Calculated properties

formula & space group & system & theory & remark & result \\
\hline
solid Gd(thd)3(C7H10N2) (C7H10N2 has SMILES CN(C)c1ccncc1) & - & molecular crystal, sp. gr. P21, primitive cell with 2 formula units, hypothetical packing borrowed from the Tb analogue & rev-vdW-DF2 & this method missed its lab check on differences between like compounds; this functional's sublimation energies depend on the pseudopotentials & electronic energy change on sublimation (no vibrational terms) 219.0 kJ mol⁻¹; latent heat of sublimation at 298 K, estimated by subtracting 2RT from the static energy 214.0 kJ mol⁻¹; E$_{coh}$ (relative to isolated molecules at the in-crystal geometry) 240.6 kJ mol⁻¹; molecular relaxation energy (gas-phase minimum minus isolated molecule at its crystal geometry) -21.6 kJ mol⁻¹ \\
the aqueous conversion of [Mo(C2H4NO2)(OH)3(H2O)] (distorted octahedral, triplet, ligand bound by 1 amine N and 1 carboxyl O) to [MoO(C2H4NO2)(OH)(H2O)2] (octahedral, singlet, ligand bound by 1 amine N and 1 carboxyl O) & - & balanced by liquid water; ligand, in any protonation state: glycinate & ωB97M-V/SMD//B3LYP-D4 with no outer waters & not checked against measurements & standard-state Gibbs free energy change (25 °C) 9.4 kJ mol⁻¹ \\
EtSH adsorbed on zinc-blende ZnS(110), with one H2S for each top Zn, a third of them split into SH and H & - & intact molecule, surface coverage 0.82 nm^-2 & r2SCAN+rVV10 & at best metastable, as a reacted form is lower in r2SCAN+rVV10 & shortest adsorbate-surface H(ads)···S(surf) contact (non-bonded) 2.92 angstrom \\
aqueous [Sc(C2O4)2(H2O)3]⁻ & - & pentagonal bipyramidal, singlet, ligand bound by 4 carboxyl O; ligand, in any protonation state: oxalate & B3LYP-D4/C-PCM with no outer waters & - & harmonic wavenumber of the highest-frequency mode 3843 cm^-1 \\
clean monoclinic HfO$_{2}$(001) slab & - & surface Hf atom (bonded to 6 O; 0.9 Å below the adsorbate-free surface's top heavy atom) beside reacted Si2H6 (split into H5Si2 (on Hf and O) and H (on Hf)), θ = 0.95 nm⁻² & r2SCAN+rVV10 & the surface is metastable, as it has a lower form; other products may be lower & d$_{min}$(Hf–O) 2.03 angstrom; max. Hf-O bond distance 2.29 angstrom \\
amorphous indium-gallium oxide (1:5 In:Ga) & - & In atom (neighbours O at 2.08, 2.10, 2.18 and 2.20 Å; H at 1.76 Å; nearest metal Ga at 2.98 Å; 1.76 Å from the defect) at interstitial H (charge -1; as H on metal; nearest metals In at 1.8 Å, Ga at 2.5 Å, Ga at 2.7 Å, Ga at 2.9 Å and Ga at 3.0 Å) & LAK ΔSCF on r2SCAN geometries & not checked against measurements; a learned potential made the glass; usually not the lowest form at this charge; without the cell's charged background, about 0.2 eV higher per unit of positive charge & ΔBE(In 3d) relative to the In mean in the defect-free film -0.65 eV \\
HCOOH adsorbed on germanium (100)-(2×1) terminated with one Cl per dimer atom & - & intact molecule, surface coverage 0.78 nm^-2 & r2SCAN+rVV10 & - & deformation energy of the surface 0.20 eV; adsorbate distortion energy 0.04 eV; interaction energy of the deformed adsorbate and surface -0.77 eV; change in nonlocal dispersion energy on adsorption -0.23 eV; change in zero-point energy upon adsorption 0.04 eV; maximum harmonic frequency of the adsorbate 3441 cm^-1 \\
TiC & Fm-3m & Be on C's site & r²SCAN & - & Bader charge on Be -0.39 e; local magnetic moment on Be 0 μB; relaxation volume ΔV$_{rel}$ 5.5 Å³; shortest Be-Ti interatomic distance 2.31 angstrom \\
adsorbed MoO$_{2}$Cl$_{2}$ on clean TaC(100) & - & intact molecule, surface coverage 0.78 nm^-2 & rev-vdW-DF2 & the same calculation in r2SCAN+rVV10 missed its lab check & ΔE$_{ads}$ (negative means binding) -4.91 eV \\
Mn_i (intralayer) in free-standing monolayer 2H-MoTe$_{2}$ & - & - & HSE & a hybrid suits the metal reservoir poorly; not checked against measurements & E$_{form}$ of the neutral defect relative to bulk α-Mn 1.18 eV \\
h-BN & P6$_{3}$/mmc, No. 194 & H interstitial neighboring a N-on-B antisite defect, at the measured lattice, charge -2, spin 1/2, about C1 symmetry, nucleus: N with 3 B at 1.43 to 1.47 Å, 3.06 Å from the atom with the most spin & DD-PBE0 on HSE06 geometries & - & isotropic part of the nitrogen-14 hyperfine tensor 5.07 MHz; ¹⁴N anisotropic hyperfine constant b (A∥ = a + 2b) 0.84 MHz; net spin within the atom's Voronoi cell 0.011 electrons \\
Pca2₁ ZrO$_{2}$ with 6.25% Er on cation sites, compensated by vacancies on 1.56% of O sites & - & (001) layer under equibiaxial strain of +2%, one Zr$_{30}$Er$_{2}$O$_{63}$ special quasi-random cell, domain-wall-free switching with interchange of spacer and polar sublayers & LDA & not checked against measurements & end-point energy difference of the switching path (final minus initial) at fixed dopant arrangement 10.5 meV per formula unit; c-axis spontaneous polarization, half the polarization change on switching 45.4 μC/cm² \\
4H-SiC & - & La-on-C substitution, La_C(h) in 4H, charge state +2, 1 unpaired e⁻, off-center relaxation, phonon scattering by free carriers omitted, orientationally averaged & HSE06 (partly with r2SCAN force constants) + T-matrix and Boltzmann transport & the same calculation in r2SCAN missed its lab check on dopants that give free carriers; the defect's scattering is probably a little low; leaves out scattering by the defect's spin or reorientation; from a small supercell, whose images affect the defect strongly & lattice thermal conductivity at 300 K for a defect concentration of 1 × 10¹⁷ cm⁻³ 465 W/(m·K); lattice thermal conductivity at 300 K for a defect concentration of 1 × 10¹⁸ cm⁻³ 427 W/(m·K); k$_{L}$ (300 K, defect conc. 1e19 cm⁻³) 299 W/(m·K); phononic thermal conductivity at 300 K with 1 × 10²⁰ defects per cubic centimeter 118 W/(m·K) \\
amorphous mixed oxide of indium, gallium and zinc in the atomic proportions 1:4:1 & - & In atom (bonded to 5 O; 3.63 Å from the defect) at interstitial H (charge +1; as a hydroxyl; nearest metals Ga at 2.3 Å, In at 2.8 Å, Ga at 3.0 Å, Zn at 3.1 Å and Ga at 3.2 Å) & r²SCAN & not checked against measurements; a learned potential made the glass; includes a lasting rearrangement of the glass; without the cell's charged background, about 0.2 eV higher per unit of positive charge; with the core hole its sign may differ & initial-state ΔBE(In 1s) vs. the In mean in the defect-free film -0.37 eV; In 1s binding energy shift in the initial-state approximation, relative to the same atom without the defect -0.16 eV \\
bare Mo(110) & - & band of the antisymmetric Mo-B stretch of B bonded to four Mo (mixed with the antisymmetric stretch of H bonded to B and Mo; one mode per cell) at the reacting site after the step BH3 → BH2* + H*, 1.1 nm² cell & rev-vdW-DF2 & such values missed their lab check in r2SCAN+rVV10; the product may have lower forms & harmonic wavenumber 391 cm^-1 \\
orthorhombic (Pca2_1) HfO$_{2}$(001) ferroelectric capacitor with Rh(110) electrodes at zero bias & - & 8 cation planes thick, fcc Rh strained to fit the film, abrupt single-domain model, polarization counted from cubic fluorite, polarized from bottom to top, with one O moved from the film's outermost layer into the electrode at the top interface, one per 79 Å², neutral cell & LDA on r2SCAN+rVV10 geometries & the same calculation in r2SCAN+rVV10 missed its lab check; includes a slide or shear of the stack & energy with that O displaced into the electrode, relative to leaving it in place 3.68 eV \\
GaN & - & Fe-on-Ga substitution neighboring a B-on-Ga substitution, charge -1, spin 2, about C1 symmetry, nucleus: Ga with 4 N at 1.91 to 2.00 Å, 3.09 Å from the atom with the most spin & HSE & - & C$_{Q}$(⁶⁹Ga) -16.6 MHz; η$_{EFG}$ 0.46; net spin within the atom's Voronoi cell 0.004 electrons; integrated s spin density inside the atomic PAW sphere 0.001 electrons; p-orbital spin population in the atom's PAW sphere 0.002 electrons; d-projected spin magnetization within the atom's PAW sphere 0.002 electrons \\
OH-terminated α-cristobalite SiO$_{2}$(101) with 4.9 single Si-OH groups per nm² & - & band of the O-H stretch of hydrogen-bonded OH bonded to Si (the 4th highest in wavenumber of 4 such; one mode per cell) at the reacting site before the step Si-O-H* + HfCl4 → Si-O-HfCl3* + HCl (earlier: SiCl4 binds at O-H and loses Cl as HCl, then H2O replaces the grafted group's Cl with OH, releasing HCl (three times)), 1.6 nm² supercell & r2SCAN+rVV10 & such values missed their lab check in r2SCAN+rVV10 & harmonic wavenumber 3420 cm^-1; harmonic frequency of the deuterated isotopologue (D replacing H) 2494 cm^-1 \\
otherwise clean silicon (001) surface with (2×1) terraces separated by rebonded SB steps & - & reaction Br* + H* → HBr(g) (recombinative desorption) at the two atoms of the upper terrace's last dimer (Ge-Br and Ge-H), surface cell area 4.73 nm² & r2SCAN+rVV10 & a structure isn't fully relaxed; the steps were kept buckled, though a level form with spins is lower in some methods & zero-point energy correction to the reaction energy to the separated products -0.07 eV \\
ZrO$_{2}$:Zn,W (6.25 and 6.25 cat%, respectively) in the monoclinic P21/c phase & - & zero external stress, random alloy modelled by one Zr$_{28}$Zn$_{2}$W$_{2}$O$_{64}$ SQS & GGA-PBEsol & not checked against measurements & mean electronic dielectric constant 5.45 \\
the intermediate in the aqueous cleavage of the Sc-N bond of ScF2(H2O)-NHSc(OH)2(H2O) (a cluster model of ScN) by HF with H3O⁺ & - & 3 further explicit waters, etchant at 1 mol/L, its parts already together, a path on which the metal first binds the new group; at this point: with the bond whole and a new group other than water on the metal & B3LYP-D4/C-PCM & - & Sc-N bond distance (bond to the leaving group) 2.221 angstrom \\
WOF$_{3}$_ad on the Si termination of tetragonal WSi$_{2}$(112) already bearing O adatoms at an areal density of 12.9 nm⁻² & - & 1.24 nm² surface supercell & rev-vdW-DF2 & this method missed its lab check on clean surfaces; the surface itself rearranges; the layer rearranges into a higher form than its reference, and a lower one may exist; an adsorbed state may be short-lived; may include a further rebuilding of the surface & adsorption energy relative to that on the clean surface (positive = destabilized) 1.39 eV \\
C occupying one Si site near the interface between (11$\bar{2}$0)-oriented 4H-SiC and its SiO$_{2}$ overlayer & - & a-SiO$_{2}$ side, 0.6 Å from interface 2, local coordination 1 C + 3 O & HSE & one site in one model; this method missed its lab check & C$\bar{1}$3 Fermi-contact coupling constant of the atom with the highest spin density, charge state +1 84.3 MHz \\
fluorinated ($\bar{1}$11) surface of monoclinic ZrO$_{2}$ with 18.0 F atoms per nm² & - & reaction Zr(acac)* + F* + Hacac(g) → Zr(acac)2* + HF(g) at a top Zr atom (originally bonded to 6 F; already out on the surface, 6.4 Å from its lattice site), with surface reconstruction, 1.33 nm² surface cell & HSE06-D3(BJ)//r2SCAN+rVV10 & not checked against measurements; includes a rearrangement of the surface; the last uptake includes an O atom's return to its site; the surface has many rebuilt forms, and lower ones may exist; the surface is metastable, as it has a lower form & reaction energy of the ligand's uptake -0.85 eV \\
Cu & Fm$\bar{3}$m, No. 225 & ordered alloy with Te substituting for 1 of 16 Cu atoms, Cu$_{15}$Te, neutral, Im-3m symmetry & r²SCAN & good to about 1 Å³ & misfit volume per Te solute atom with respect to the pure host 13.5 Å³ \\
rutile GeO2 & P42/mnm & interstitial Mg, charge +2, no free-carrier scattering, averaged over directions & PBEsol (partly with r2SCAN force constants) + T-matrix and Boltzmann transport & the same calculation in r2SCAN missed its lab check on dopants that give free carriers; the defect's scattering is probably a little low & number density of defects degrading the 300 K lattice thermal conductivity by 10% 1.6e+19 cm⁻³; number density of defects degrading the 300 K lattice thermal conductivity by 50% 2.4e+20 cm⁻³ \\
Si-O bond breaking by H2O, with assistance from H$_{3}$PO$_{4}$, in the water-solvated Si(OSiH$_{3}$)(OH)$_{2}$-OH cluster model of SiO$_{2}$ & - & 1 M etchant, 3 more waters treated explicitly, associative channel & PBE0-D3(BJ)/SMD//B3LYP-D4 & this method missed its lab check & ΔG of the reactant complex vs. separated reactants (25 °C) 10.4 kJ mol⁻¹; Gibbs free energy change for forming the intermediate adduct from the separated reactants at 25 °C 77.5 kJ mol⁻¹; free energy of the product complex with respect to the isolated reactants at 25 °C 12.1 kJ mol⁻¹ \\
bare Au(111) surface & - & reaction WF6 → WF5* + F* (dissociative adsorption), surface cell area 1.16 nm² & RPBE//r2SCAN+rVV10 & r2SCAN+rVV10 missed its lab check on barriers; a structure isn't fully relaxed & activation energy of the reverse reaction 0.10 eV \\
an adlayer of atomic Cu on Al/Cu-terminated θ-CuAl2(101) & - & 1.41 nm² cell & r2SCAN+rVV10//rev-vdW-DF2 & not checked against measurements; the surface itself rearranges; lies above a mixture of thinner and denser layers in rev-vdW-DF2 & average formation energy per adsorbate at a coverage of 4.3 nm⁻², relative to bulk Cu -0.05 eV \\
adsorption system of AsH$_{3}$ on hydroxylated In$_{2}$O$_{3}$(111) (bixbyite), 3.4 bridging OH nm^-2 & - & coverage 0.56 per nm², reacted: split into AsH2 (on O) and H (on O), 1 As-H bond opened & rev-vdW-DF2//r2SCAN+rVV10 & not checked against measurements; electrons probably enter the slab's conduction band, so it's sensitive to the cell and method; other products may be lower & reactive chemisorption energy, gas-phase reference (negative = exothermic) -0.84 eV \\
LiNbO3-type LiTaO$_{3}$ & - & P-on-O substitution & DD-RSH-CAM & an unsure finite-size correction; this method missed its lab check & (+7/+5) charge transition level above the VBM 3.92 eV; (+7/+5) charge transition level below the CBM 2.62 eV \\
Cu$_{2}$O & Pn$\bar{3}$m, No. 224 & O vacancy neighboring a N-on-O substitution, net charge -1, Cs with pseudo-C3v symmetry & RPBE at r2SCAN's lattice & the structure may be metastable in r2SCAN & average distance between the defect N atom and 4 neighboring Cu atoms 1.804 angstrom \\